With r²SCAN on r²SCAN+rVV10 geometries, we obtain for a surface Ru atom (bonded to 6 Al and 4 Ru, and to Si and Cl of the adsorbate; 0.2 Å above the adsorbate-free surface's top heavy atom) beside reacted SiHCl3 (split into Cl2Si (on Ru), H (on Ru) and Cl (on Al and Ru)) on bare RuAl(110) surface (surface coverage 1.00 nm⁻²) (remark: other products may be lower) a Bader effective charge of ruthenium in the ground state of -1.53 e and a Q_Bader of Ru (final state, incl. core-hole charge) of -1.41 e.
Calculations on a single Cu adatom on Ru(0001) under 3% of biaxial compression with PBEsol (remark: the same calculation in r2SCAN+rVV10 missed its lab check on metal adatoms) yield an energy change on adsorbing an isolated atom on the surface (negative if bound) of -3.547 eV.